DFT results

Q: What does HSE06 give for As4 Ga1 N1 Sb4 [No. 82]?
A: The minimum optical phonon frequency ω<sub>min</sub> at the Γ point (imaginary modes negative) is 59.82 1/cm.

Task: estimate the HSE06 result for Cl4 Tl2 Yb1 [No. 139].
Answer: calculated minimum direct band gap 2.037 eV

Q: What does r2SCAN+rVV10 give for Al1 Ni1 Pd1 Ti1 [No. 216]?
A: The density of states within about 0.2 eV of the Fermi energy is 0.807 states/eV per atom and the average band velocity magnitude at E<sub>F</sub> is 3.138 10⁵ m/s.

Task: estimate the r2SCAN+rVV10 result for Si1 Ta2 [No. 164] (-1% biaxial strain in the (10-10) plane).
Answer: density of states within about 0.2 eV of the Fermi energy 0.359 states/eV per atom, average band velocity magnitude at E<sub>F</sub> 5.249 10⁵ m/s, strain energy 1.482 meV atom⁻¹ and mean in-plane stress σ<sub>∥</sub> (positive = tensile) -1.455 GPa

Task: estimate the HSE06 result for Ag1 N1 O3 [No. 18].
Answer: calculated band gap E<sub>g</sub> 3.54 eV

Task: estimate the rVV10 result for NiC2N2S2 [C2/m].
Answer: net spin moment 0.29 μB/atom

Task: estimate the WC result for Ni1 Ti1 Zr2 [No. 99] (remark: doubtful: it includes the strain energy of another functional's geometry).
Answer: formation enthalpy -0.20 eV atom⁻¹

Task: estimate the HSE06 result for Cd3 Se2 Te3 Zn2 [No. 44] (-1% biaxial strain in the (010) plane).
Answer: calculated minimum direct band gap 1.431 eV, strain energy 1.499 meV atom⁻¹ and mean in-plane stress σ<sub>∥</sub> (positive = tensile) -0.801 GPa

Q: What does vdW-DF3-opt2 give for Cd2 Pd1 [No. 164]?
A: The formation enthalpy is -0.17 eV atom⁻¹.

Q: What does LAK give for Au2 Cd1 Ge1 Te4 [No. 121] (on the lattice of Au2CdSiTe4)?
A: The density of states within about 0.2 eV of the Fermi energy is 0.041 states/eV per atom.

Task: estimate the r2SCAN result for Ba3MgO [Pm-3m] (-1% biaxial strain in the (001) plane).
Answer: theoretical density 4.312 g/cm³, average nearest-neighbour interatomic distance 3.012 angstrom, shortest Ba–neighbor distance in the first coordination shell 2.769 angstrom, largest Ba–ligand distance in the first coordination shell 2.840 angstrom and out-of-plane strain ε<sub>⊥</sub> for the (001) orientation 1.525 %

Task: estimate the SCAN result for YHfAg4 [Cmmm].
Answer: density of states within about 0.2 eV of the Fermi energy 0.253 states/eV per atom